Computed values

- HfTi3O8 [C2/m]: DFT (r2SCAN) calculated Eg 2.34 eV